Calculated properties

We ran DD-RSH-CAM with spin-orbit coupling on MgAl<sub>6</sub>P<sub>6</sub>Te (P6<sub>3</sub>) and found that its offset of the lowest direct gap above the band gap calculated with DD-RSH-CAM is 0.16 eV.
When Bi2HgF8 (C2/m) is calculated with DFT (r2SCAN), the formation energy per atom is -2.31 eV atom⁻¹.
When TiRhSn (F-43m) is calculated with DFT (r2SCAN), the maximum magnetic moment on an individual atom is 0.65 μ_B, the μ_0M_s is 0.20 T, the magnitude of the spin polarisation P at the Fermi energy is 83 % and the lowest energy among non-FM spin configurations, referenced to FM is 32 meV per magnetic atom.
We ran r²SCAN+rVV10 on CsLuF<sub>4</sub> (P-3m1) and found that its formation energy per atom is -3.92 eV atom⁻¹.